{"compound": "amorphous In-Ga-Zn oxide (In:Ga:Zn = 3:1:1)", "system": "O atom (bonded to 1 In, 1 Ga and 1 Zn; 2.78 Å from the defect) at an O vacancy holding two H (charge 0; as two H on metals; the missing O was bonded to 3 In; nearest metals In at 2.0 Å, In at 2.2 Å, In at 2.5 Å, Zn at 2.6 Å and In at 3.6 Å)", "method": "LAK on r²SCAN geometries", "remark": "such values missed their lab check; a learned potential made the glass", "quadrupole coupling C_Q of ¹⁷O [MHz]": 4.33}